Relaxed structures from a DFT study of C on Al's site next to La on Al's site in Al2O3 (R-3c)

They can include metastable forms, forms that only their symmetry keeps from distorting, and reference structures, such as a clean host or a free molecule. Many lattices were held, and may come from another functional. Learned potentials proposed many of the starting structures, and made any amorphous part.

A supercell with the defect (30 Al, 1 C, 1 La and 48 O atoms, charge +2, net moment 1 μB), relaxed in r2SCAN:
80
Lattice="4.7596 8.2438 0 9.5191 0 0 4.7596 -2.7479 -8.6642" pbc="T T T"
Al 9.536 0.011 -8.428
Al 16.71 4.109 -8.384
Al 11.851 4.212 -8.369
O 10.516 -1.345 -7.574
O 7.835 -0.114 -7.585
O 10.283 1.482 -7.57
O 17.381 5.639 -7.557
O 5.394 -1.163 -7.531
O 12.949 -0.055 -7.452
C 14.249 -0.052 -7.496
O 8.076 2.718 -7.546
O 12.756 2.809 -7.468
O 10.223 4.032 -7.543
O 15.062 3.985 -7.51
O 12.549 5.702 -7.537
O 14.886 1.064 -7.45
Al 14.288 5.5 -6.766
Al 7.207 1.332 -6.677
Al 11.876 1.461 -6.652
Al 9.456 5.45 -6.675
Al 7.238 -1.38 -6.166
Al 11.87 -1.442 -6.177
Al 9.513 2.738 -6.243
Al 14.21 2.833 -6.221
O 11.212 0.113 -5.454
O 6.368 2.556 -5.486
O 4.004 -1.5 -5.354
O 8.876 -1.475 -5.43
O 6.419 0.046 -5.363
O 8.609 1.339 -5.423
O 13.364 1.408 -5.38
O 11.137 2.654 -5.36
O 8.774 4.229 -5.401
O 13.529 4.293 -5.424
O 15.757 5.449 -5.374
O 10.946 5.529 -5.433
Al 9.564 0.001 -4.579
Al 7.126 4.019 -4.619
Al 11.887 4.158 -4.577
Al 4.741 -0.002 -4.511
Al 7.147 1.309 -4.077
Al 11.916 1.394 -4.073
Al 9.491 5.491 -4.073
Al 14.302 5.493 -4.103
O 7.844 2.819 -3.363
O 8.081 -0.057 -3.286
O 3.293 0.024 -3.261
O 10.265 1.223 -3.283
O 12.662 2.88 -3.288
O 5.668 4.077 -3.288
O 12.652 5.387 -3.305
O 15.038 6.97 -3.251
O 5.498 1.231 -3.234
O 10.406 4.16 -3.193
O 7.911 5.369 -3.114
O 10.222 6.929 -3.145
Al 9.544 2.646 -2.412
Al 4.754 2.716 -2.411
Al 7.121 6.915 -2.383
Al 11.965 6.853 -2.401
Al 9.533 -0.028 -1.955
Al 6.998 4.046 -2.013
Al 12.026 4.079 -1.978
Al 4.751 0.065 -1.916
O 8.655 1.384 -1.224
O 11.019 2.799 -1.202
O 6.38 -0.191 -1.057
O 4.025 1.532 -1.085
O 6.185 2.681 -1.078
O 8.485 3.481 -1.148
O 4.116 4.008 -1.096
O 6.458 5.603 -1.06
O 11.557 5.582 -1.088
O 8.412 7.188 -1.051
O 1.544 -0.014 -1.002
O 13.439 6.917 -1.049
La 9.464 5.302 -0.734
Al 7.126 1.291 -0.312
Al 2.358 1.491 -0.329
Al 4.79 5.502 -0.241

A supercell with the defect (30 Al, 1 C, 1 La and 48 O atoms, charge +2, net moment 1 μB), relaxed in HSE06:
80
Lattice="4.7596 8.2438 0 9.5191 0 0 4.7596 -2.7479 -8.6642" pbc="T T T"
Al 9.534 0.014 -8.427
Al 16.707 4.106 -8.384
Al 11.85 4.214 -8.368
O 10.515 -1.344 -7.573
O 7.833 -0.114 -7.587
O 10.284 1.483 -7.569
O 17.378 5.64 -7.557
O 5.388 -1.157 -7.525
C 14.247 -0.052 -7.492
O 14.883 1.06 -7.456
O 8.077 2.717 -7.547
O 12.757 2.808 -7.469
O 10.223 4.033 -7.543
O 15.059 3.985 -7.513
O 12.549 5.702 -7.538
O 12.954 -0.053 -7.445
Al 14.288 5.498 -6.768
Al 7.207 1.33 -6.678
Al 11.876 1.464 -6.651
Al 9.454 5.45 -6.676
Al 7.239 -1.381 -6.166
Al 11.87 -1.441 -6.173
Al 9.513 2.738 -6.245
Al 14.21 2.835 -6.22
O 11.213 0.114 -5.454
O 6.366 2.553 -5.491
O 8.877 -1.476 -5.43
O 6.42 0.046 -5.363
O 8.609 1.337 -5.424
O 13.365 1.41 -5.378
O 11.136 2.655 -5.359
O 8.774 4.229 -5.403
O 13.529 4.294 -5.424
O 15.758 5.449 -5.371
O 10.945 5.531 -5.435
O 4.001 -1.501 -5.349
Al 9.564 -0.001 -4.581
Al 7.125 4.014 -4.626
Al 11.888 4.16 -4.579
Al 4.741 -0.002 -4.511
Al 7.147 1.306 -4.075
Al 11.92 1.394 -4.072
Al 9.49 5.494 -4.072
Al 14.304 5.492 -4.101
O 7.844 2.818 -3.373
O 8.082 -0.056 -3.282
O 3.292 0.024 -3.261
O 10.264 1.223 -3.285
O 12.663 2.882 -3.289
O 5.67 4.075 -3.288
O 12.653 5.387 -3.305
O 5.498 1.231 -3.234
O 10.408 4.164 -3.199
O 15.039 6.97 -3.25
O 7.918 5.365 -3.102
O 10.221 6.931 -3.145
Al 4.753 2.715 -2.412
Al 9.559 2.657 -2.436
Al 7.121 6.912 -2.382
Al 11.964 6.851 -2.4
Al 9.53 -0.024 -1.955
Al 7.002 4.034 -2.016
Al 12.03 4.083 -1.975
Al 4.749 0.063 -1.915
O 8.644 1.403 -1.217
O 11.024 2.797 -1.212
O 8.499 3.448 -1.158
O 6.378 -0.191 -1.057
O 4.025 1.532 -1.085
O 6.182 2.68 -1.077
O 4.119 4.009 -1.096
O 6.461 5.597 -1.059
O 11.549 5.581 -1.089
O 8.409 7.185 -1.053
O 1.539 -0.011 -1.001
O 13.437 6.922 -1.048
La 9.455 5.301 -0.727
Al 7.113 1.288 -0.309
Al 2.359 1.492 -0.337
Al 4.791 5.504 -0.245

A supercell with the defect (30 Al, 1 C, 1 La and 48 O atoms, charge +2, net moment 1 μB), relaxed in PBEsol:
80
Lattice="4.7596 8.2438 0 9.5191 0 0 4.7596 -2.7479 -8.6642" pbc="T T T"
Al 9.533 0.006 -8.425
Al 16.711 4.115 -8.381
Al 11.856 4.202 -8.368
O 10.52 -1.346 -7.577
O 7.836 -0.115 -7.583
O 10.281 1.482 -7.572
O 17.384 5.641 -7.557
O 5.403 -1.163 -7.536
O 12.946 -0.063 -7.452
C 14.25 -0.051 -7.5
O 14.882 1.073 -7.454
O 8.077 2.719 -7.546
O 12.763 2.803 -7.481
O 10.224 4.029 -7.542
O 15.059 3.974 -7.521
O 12.546 5.703 -7.541
Al 14.287 5.498 -6.775
Al 7.203 1.335 -6.68
Al 11.879 1.455 -6.66
Al 9.46 5.452 -6.677
Al 7.237 -1.377 -6.165
Al 11.872 -1.442 -6.178
Al 9.514 2.738 -6.239
Al 14.213 2.827 -6.226
O 11.214 0.114 -5.455
O 6.37 2.557 -5.482
O 4.006 -1.501 -5.355
O 8.88 -1.477 -5.433
O 6.417 0.05 -5.366
O 8.607 1.342 -5.419
O 13.365 1.406 -5.383
O 11.139 2.652 -5.362
O 8.778 4.229 -5.397
O 13.527 4.293 -5.431
O 15.754 5.445 -5.381
O 10.945 5.53 -5.432
Al 9.565 0.002 -4.58
Al 7.128 4.026 -4.613
Al 11.887 4.156 -4.582
Al 4.742 -0.002 -4.515
Al 7.149 1.316 -4.073
Al 11.913 1.393 -4.071
Al 9.492 5.49 -4.069
Al 14.299 5.493 -4.104
O 8.082 -0.058 -3.292
O 3.297 0.024 -3.259
O 10.264 1.226 -3.281
O 7.845 2.827 -3.348
O 12.661 2.881 -3.292
O 5.665 4.08 -3.29
O 12.646 5.386 -3.305
O 15.038 6.97 -3.254
O 5.5 1.232 -3.235
O 10.404 4.159 -3.179
O 7.906 5.372 -3.118
O 10.222 6.93 -3.142
Al 9.525 2.642 -2.387
Al 4.754 2.717 -2.415
Al 7.124 6.918 -2.383
Al 11.963 6.857 -2.405
Al 9.534 -0.032 -1.955
Al 6.996 4.058 -2.003
Al 12.016 4.073 -1.98
Al 4.758 0.065 -1.912
O 8.674 1.374 -1.224
O 11.005 2.803 -1.186
O 6.387 -0.19 -1.057
O 4.022 1.532 -1.084
O 6.184 2.682 -1.078
O 8.469 3.51 -1.114
O 4.112 4.007 -1.097
O 6.456 5.61 -1.059
O 11.556 5.584 -1.079
O 1.553 -0.024 -1.005
O 13.435 6.91 -1.049
O 8.425 7.183 -1.043
La 9.469 5.294 -0.742
Al 7.144 1.299 -0.318
Al 2.353 1.487 -0.325
Al 4.787 5.5 -0.241

A supercell with the defect (30 Al, 1 C, 1 La and 48 O atoms, charge +2, net moment 1 μB), relaxed in RPBE:
80
Lattice="4.7596 8.2438 0 9.5191 0 0 4.7596 -2.7479 -8.6642" pbc="T T T"
Al 9.533 0.006 -8.424
Al 16.711 4.114 -8.379
Al 11.855 4.203 -8.366
O 10.515 -1.347 -7.576
O 7.837 -0.111 -7.584
O 10.285 1.477 -7.572
O 17.385 5.637 -7.556
O 5.403 -1.167 -7.545
O 12.943 -0.06 -7.46
C 14.251 -0.051 -7.504
O 14.888 1.074 -7.459
O 8.074 2.719 -7.544
O 12.759 2.804 -7.481
O 10.226 4.033 -7.542
O 15.061 3.979 -7.52
O 12.549 5.7 -7.539
Al 14.287 5.498 -6.777
Al 7.203 1.335 -6.68
Al 11.879 1.455 -6.66
Al 9.461 5.451 -6.677
Al 7.239 -1.378 -6.165
Al 11.87 -1.443 -6.177
Al 9.514 2.738 -6.239
Al 14.212 2.829 -6.227
O 11.213 0.111 -5.455
O 6.367 2.559 -5.482
O 4.003 -1.497 -5.354
O 8.879 -1.472 -5.433
O 6.416 0.045 -5.364
O 8.612 1.341 -5.42
O 13.369 1.407 -5.382
O 11.136 2.656 -5.361
O 8.776 4.226 -5.397
O 13.524 4.29 -5.43
O 15.758 5.444 -5.379
O 10.948 5.531 -5.432
Al 9.566 0.002 -4.58
Al 7.128 4.024 -4.613
Al 11.886 4.157 -4.581
Al 4.742 -0.002 -4.515
Al 7.15 1.314 -4.073
Al 11.914 1.394 -4.071
Al 9.491 5.49 -4.07
Al 14.299 5.493 -4.104
O 8.078 -0.058 -3.29
O 3.292 0.024 -3.259
O 10.266 1.229 -3.28
O 7.849 2.822 -3.35
O 12.663 2.877 -3.291
O 5.662 4.079 -3.289
O 12.648 5.389 -3.305
O 15.04 6.966 -3.253
O 5.502 1.235 -3.235
O 10.4 4.157 -3.183
O 7.906 5.376 -3.121
O 10.224 6.926 -3.142
Al 9.527 2.643 -2.39
Al 4.754 2.716 -2.413
Al 7.123 6.919 -2.382
Al 11.964 6.855 -2.403
Al 9.534 -0.032 -1.955
Al 6.994 4.058 -2.004
Al 12.018 4.07 -1.979
Al 4.758 0.067 -1.913
O 8.674 1.372 -1.217
O 11.006 2.803 -1.184
O 6.384 -0.188 -1.055
O 4.02 1.53 -1.083
O 6.187 2.68 -1.077
O 8.468 3.508 -1.116
O 4.112 4.01 -1.097
O 6.455 5.606 -1.059
O 11.558 5.578 -1.076
O 1.549 -0.019 -1.003
O 13.44 6.911 -1.049
O 8.426 7.188 -1.04
La 9.469 5.298 -0.747
Al 7.143 1.299 -0.315
Al 2.352 1.488 -0.324
Al 4.788 5.5 -0.241
